DFT results

Calculations on a Ga atom (bonded to 5 O; 2.40 Å from the defect) at interstitial H (charge +1; as a hydroxyl; nearest metals Ga at 2.4 Å, Ga at 2.4 Å, Ga at 2.7 Å, In at 3.1 Å and Ga at 3.1 Å) in non-crystalline In–Ga–Zn oxide with [In]:[Ga]:[Zn] = 1:4:1 with DFT (r2SCAN) (remark: not checked against measurements; a learned potential made the glass; without the cell's charged background, about 0.2 eV higher per unit of positive charge; with the core hole its sign may differ) yield a Ga 1s BE shift (initial state only) vs. mean Ga BE of the defect-free film of 0.46 eV and a Ga 1s binding energy shift without final-state effects, relative to the same atom in the absence of the defect of 0.38 eV.
With RPBE//r2SCAN+rVV10, we obtain for the removal of one surface atom as SrBr2(g) on tetragonal SrTiO₃(001), SrO-ended, hydroxylated and restructured, bearing OH bridged between two Sr as well as lattice OH, with 5.0 OH nm⁻² replaced by Br (cell area 1.21 nm²) (remark: not checked against measurements; a rebuilt layer, which a real surface needn't reach; an upper bound) a ΔE_removal at the most favorable site found, with any ligands drawn from the surface of 2.24 eV.
Calculations on (N₂)_i in a-InZnO (In:Zn = 5:1) (average over sites adjacent to voids) with DD-PBE0 + transition-state theory with r2SCAN prefactors (remark: a learned potential made the glass; not checked against measurements; a lower hop is often missed; one hop doesn't show how mobile it is) yield a log10 rate of the lowest-barrier N₂ diffusion hop, in s⁻¹, charge state 0, T = 100 °C of -11.4, a log10 rate of the lowest-barrier N₂ diffusion hop, in s⁻¹, charge state 0, T = 250 °C of -4.6 and a log10 rate of the lowest-barrier N₂ diffusion hop, in s⁻¹, charge state 0, T = 400 °C of -0.8.
Calculations on the dissociation of adsorbed HCOOH into COOH* and H* on Ru(101̄5) bearing 1.2 2,3-dimethyl-1,3-butadiene per nm² (1.69 nm² cell, dmbd: 2,3-dimethylbutadiene) with rev-vdW-DF2 yield a transition-state C–H bond length for the bond being broken of 1.19 Å, a magnitude of the imaginary frequency at the transition state in the rigid-slab approximation of 44 cm-1, a net Bader charge on the adsorbate in the activated complex of -0.49 e and a zero-point energy correction to the forward activation energy of -0.07 eV.
With harmonic transition-state theory on RPBE//rev-vdW-DF2, we obtain for the reaction Si2Cl6* → SiCl2SiCl3* + Cl* on Si-terminated Mo3Si(110) precovered with 3.0 CO per nm² (1.35 nm² cell) (remark: DFT didn't follow the whole path; may be too fast, as any rise to the separated fragments isn't counted; the reactant is unbound in this method, so this means little) a log10 of the rate constant of the forward reaction in s⁻¹ at 200 °C of 3.7, a log10 of the rate constant of the forward reaction in s⁻¹ at 300 °C of 5.1 and a log10 of the rate constant of the forward reaction in s⁻¹ at 400 °C of 6.0.
Calculations on the reaction Zr(CH3O)(MeCp)2(CH3)* + H* → Zr(MeCp)2(CH3)* + CH3OH* on Al-terminated D023-ZrAl3(110) with optB88-vdW//rev-vdW-DF2 (remark: the same calculation in rev-vdW-DF2 missed its lab check; the saddle is only one stage's, and another may be higher; the barrier may be too low, as DFT didn't follow the whole path; DFT didn't follow the whole path) yield an activation energy relative to the separately adsorbed reactants of 2.41 eV.
With r2SCAN ΔSCF on r2SCAN+rVV10 geometries, we obtain for a surface Ni atom (bonded to 4 Si, and to I of the adsorbate; 0.2 Å above the adsorbate-free surface's top heavy atom; one of 2 alike) beside reacted HfI4 (split into HfI2 (on Ni and Si), I (on Ni) and I (on Si)) on clean (010)-oriented NiSi surface (Pnma convention, b shorter than a and c) (surface coverage 0.89 nm⁻²) (remark: its lab check passed, but had no case like this; the thin slab distorts; the surface is metastable, as it has a lower form; other products may be lower) an EB(Ni 2p3/2) − EB(substrate Ni 2p3/2) of -0.84 eV, an initial-state Ni 2p3/2 chemical shift referenced to the substrate signal of -0.84 eV and a final-state component of the Ni 2p3/2 CLS (referenced to the substrate line) of 0.00 eV.
With r2SCAN on r2SCAN+rVV10 geometries, we obtain for a C atom (in C2H5; bonded to 3 H and C) of reacted ZnEt2 (split into C2H5ClZn (with Cl from the slab, on Cl) and C2H5 (on Ge)) on chlorine-passivated Si₀.₅Ge₀.₅(100)-2×1 surface (one Cl on each dimer atom) (surface coverage 0.82 nm⁻²) (remark: one random arrangement of the alloy; other products may be lower) an atoms-in-molecules (AIM) charge on C in the ground state of -0.02 e, a net Bader charge of the core-ionized carbon atom, core-hole charge included of -1.13 e and a Bader electron gain ΔN of the adsorbate in response to core ionization (overestimates the transferred charge) of 0.26.
Calculations on an O atom (bonded to 2 In and 1 Ga; 3.27 Å from the defect) at an O vacancy holding two H (charge 0; as two H on metals; the missing O was bonded to 2 In and 1 Ga; nearest metals Ga at 2.0 Å, In at 2.0 Å, In at 2.2 Å, Ga at 3.2 Å and Ga at 3.4 Å) in non-crystalline In–Ga–Zn oxide with [In]:[Ga]:[Zn] = 3:2:1 with HSE06 on r2SCAN geometries (remark: such values missed their lab check; a learned potential made the glass) yield a C_Q(¹⁷O) of 5.96 MHz.
With r2SCAN ΔSCF on r2SCAN+rVV10 geometries, we obtain for a C atom (in C2H6In; bonded to 3 H and In; one of 2 alike) of the adsorbed product of the step O-H* + InMe3 → O-InMe2* + CH4 on GaN(0001) with 0.75 ML OH and 0.25 ML H₂O together capping every top Ga atom (surface coverage 0.95 nm⁻²) (remark: its lab check passed, but had no case like this; the slab has an unscreened polarization field; the surface is metastable, as it has a lower form; the slab's own field lowers the top's lines by roughly 0.2 eV against the substrate's; the product may have lower forms) a C 1s core ionization energy (relative to the vacuum level of the surface with no adsorbate, calibrated using one experimental peak) of 288.57 eV.
With DFT (PBEsol), we obtain for a single Bi atom adsorbed at an A-type, square-microfaceted step of Cu(111) (remark: the same calculation in r2SCAN+rVV10 missed its lab check on metal adatoms) an atomic adsorption energy at the ascending step edge, relative to the free atom (negative if bound) of -4.175 eV.
With r2SCAN+rVV10, we obtain for a Cl atom (bonded to Al, and to Al of the surface; Cl-Al 2.39 Å, Cl-surface Al 2.24 Å) of intact adsorbed AlCl3 on AlN(0001) with 75% F coverage relative to the top-layer Al sites (surface coverage 1.00 nm⁻²) (remark: the slab has an unscreened polarization field; partly dissociated, with a bond stretched by over 18%; at best metastable, as a reacted form is lower; a bond of the surface opens) a vertical position with respect to the top non-H surface atom prior to adsorption of 0.5 Å.
Calculations on the band of the Si-O stretch of OH bonded to Si (mixed with the motion of the slab's own bonds; bend of OH bonded to Si; the higher in wavenumber of 2 such; 3 modes per cell) at the reacting site after the step La-O-H* + HfCl4 → La-O-HfCl3* + HCl (earlier: LaCp3 binds at O-H and loses Cp as CpH, then H2O replaces the grafted group's Cp with OH, releasing CpH (twice)) on α-cristobalite SiO₂(101) surface with 4.9 single silanol groups per nm² (simulation cell of 1.6 nm²) with r2SCAN+rVV10 (remark: the product may have lower forms) yield an average bond length for the stretching mode of 1.622 Å, a bond-projected interatomic force constant in Cartesian coordinates of 27.8 eV/Å² and a relative weight of the specified vibration in the band of 58 %.
Calculations on tetragonal (P4mm) PbZr₀.₅Ti₀.₅O₃(001) sandwiched between short-circuited Au(001) electrodes (16 cation planes thick, ending in (Zr,Ti)O2 below and PbO above, ordered alloy, fcc Au strained to fit the film, abrupt single-domain model, at the top electrode) with RPBE on r2SCAN+rVV10 geometries (remark: the same calculation in r2SCAN+rVV10 missed its lab check; sensitive to the k-mesh; includes any change in the interface's bonding) yield a change in electron Schottky barrier height on polarization reversal (P away from minus toward the electrode) of 1.39 eV.
With ωB97M-V/SMD//B3LYP-D4, we obtain for the first transition state in the aqueous cleavage of the Si-Ge bond of SiH2(GeH3)-GeH3 (a cluster model of SiGe) by HF (4 further explicit waters, etchant at 1 mol/L, associative path; at this point: Si-F forms and 2 H transfers) a Wiberg bond order between the central Si and the leaving Ge of 0.84, an IAO charge on the central Si atom of 0.50 e, an intrinsic atomic orbital (IAO) charge of the departing germanium of 0.07 e and a Wiberg bond order of the Si–F bond being formed of 0.21.
With HSE06 ΔSCF on r2SCAN+rVV10 geometries, we obtain for a surface O atom (bonded to Al, and to Si of the adsorbate; level with the adsorbate-free surface's top heavy atom) beside the adsorbed product of the step O-H* + Si2Cl6 → O-Si(SiCl3)Cl2* + HCl (SiCl3 = trichlorosilyl) on amorphous Al₂O₃ with 7.2 OH groups/nm² (surface coverage 0.90 nm⁻²) (remark: its lab check passed, but had no case like this; one small patch, and a learned potential made the glass; the surface is metastable, as it has a lower form; the product may have lower forms) an O 1s core ionization energy (relative to the vacuum level of the surface with no adsorbate, calibrated using one experimental peak) of 536.15 eV and an EB(O 1s) − EB(substrate O 1s) of 0.16 eV.
Calculations on the reaction Si-O + HBr → Si-Br + H-O of one molecule with one Si-O bond in amorphous La2Si2O7 (at the bond with the lowest transition state found) with PBE0-D3(BJ) on r2SCAN+rVV10 geometries (remark: barely checked against measurements; a learned potential made the glass; probably about 0.2 eV too low, to judge by coupled cluster on molecules; the search is unsure in glasses with a metal; the molecule may have easier ways to react; counts from a state in which the molecule or bond has already parted; the molecule is no longer intact at the start) yield a reaction barrier measured from the molecule's most stable state beside the bond of 0.41 eV.
Calculations on Pd_Sb in orthorhombic Sb₂S₃ (4c site, 5-fold coordinated by sulfur, average site–S distance 2.70 Å) with DD-RSH-CAM yield a minimum Pd–S interatomic distance in charge state -3 of 2.29 Å and a displacement of Pd from the lattice site in charge state -3 of 1.49 Å.
With RPBE on rescaled rev-vdW-DF2 geometries, we obtain for a single Br-for-Ti substitution 3.1 Å under the mixed Si–Ti termination of TiSi(210) (b < c < a setting, Br moves off the lattice site on relaxation) (remark: the same calculation in rev-vdW-DF2 missed its lab check on pure metals) an E_f(Br_Ti) vs. HBr(g) − 0.5 H₂(g) and solid Ti of 5.19 eV and an energy of segregation from the corresponding site 5.1 Å deep to this site (negative if favorable) of -1.06 eV.
With PBEsol with a finer k-mesh on r2SCAN+rVV10 geometries, we obtain for a ferroelectric o-phase (Pca21) Hf₀.₅Zr₀.₅O₂ (001) layer between two grounded O-terminated IrO₂ (100) contacts (8 cation planes thick, ordered alloy, rutile IrO2 strained to fit the film, abrupt single-domain model, polarization counted from cubic fluorite, with 1/2 N added for each outermost cation at its top interface, polarized away from the top interface) (remark: not checked against measurements; an electrode reconstructed; the reference film became distorted at an interface; includes any change in the interface's reconstruction) a nitrogen addition energy measured from the stoichiometric interface, with an uncorrected N₂ reference at 0 K of 1.90 eV per N added.
Calculations on the aqueous cleavage of the Si-N bond of Si(CH2SiH3)(OH)2-NHSiH3 (a cluster model of SiCN) by H2PO4⁻ (3 further explicit waters, etchant at 1 mol/L, associative path) with ωB97M-V/C-PCM//B3LYP-D4 (remark: this method missed its lab check; the change with temperature is unreliable; ωB97M-V's Si-N barriers are far below those from measured etch rates) yield a log10(k_Eyring/s⁻¹) per bond at 80 °C with 1 mol/L etchant of 1.0 and a log10(k_Eyring/s⁻¹) per bond at 160 °C with 1 mol/L etchant of 1.2.
With DD-r2SCAN, we obtain for V_O-N_O in monoclinic HfO₂ (first O site 3-coordinate by Hf, mean 2.08 Å, second O site 3-coordinate by Hf, mean 2.08 Å, spin-only moments 0 μB (charge +3) and 1 μB (charge +2), charge +3 in a higher-lying local minimum) (remark: a lower electronic state was found; one charge is never the lowest (negative U); such values missed their lab check) a reorganisation energy λ for q = +3, starting at the q = +2 equilibrium geometry of 2.15 eV and a reorganisation energy λ for q = +2, starting at the q = +3 equilibrium geometry of 3.96 eV.
Calculations on the gas-phase insertion Mo((CH3)3CN)2Cl2 + SiCl2 → Mo((CH3)3CN)2(SiCl3)Cl with ωB97X-D3(BJ) yield a d(Mo-Cl) for the reacting bond of reactant 1 of 2.29 Å, a MBO(Mo–Cl) for the reacting bond in the first reactant of 0.93 and a Hirshfeld partial charge on the Mo atom of the first reactant of 0.70 e.
With hybrid DFT (HSE06), we obtain for Co_Ti in rutile TiO₂ (space group P4₂/mnm) (defect charge 0, electron spin 1/2, point symmetry ~C1) (remark: a lower, rearranged state exists) a net spin magnetization summed over all Co sites of 1.04 electrons, a net spin magnetization summed over all O sites of -0.04 electrons and a net spin magnetization summed over all Ti sites of -0.01 electrons.